Computed values

SrTiGeO5 in P21/c | DFT (r2SCAN) | G-modulus: 48 GPa | E: 126 GPa
Sc3SnO in P4/mbm | DFT (r2SCAN) | G-modulus: 51 GPa | E: 132 GPa
Pt2BiSb in P-6m2 | DFT (r2SCAN) | G-modulus: 30 GPa | E: 84 GPa
LiEr3In4 in P4/mmm | r²SCAN+rVV10 | G-modulus: 34 GPa | E: 86 GPa
Co7Pt3 in C2/m | DFT (r2SCAN) | G-modulus: 95 GPa | E: 247 GPa
CoSn2 in I4/mcm | DFT-PBEsol | G-modulus: 64 GPa | E: 162 GPa
HfZrCN in R3m | r²SCAN+rVV10 | G-modulus: 193 GPa | E: 464 GPa
Ag2ZnGeS4 in Pmn21 | r²SCAN+rVV10 | G-modulus: 19 GPa | E: 52 GPa
Sr2Ag3In in Cm | DFT (r2SCAN) | G-modulus: 14 GPa | E: 37 GPa
AgIn15As16 in I-43m | r²SCAN+rVV10 | G-modulus: 21 GPa | E: 57 GPa
Ho3AlC3 in P3m1 | r²SCAN+D4 | G-modulus: 15 GPa | E: 42 GPa
Y5Ge3N in P63/mcm | r²SCAN+rVV10 | G-modulus: 64 GPa | E: 156 GPa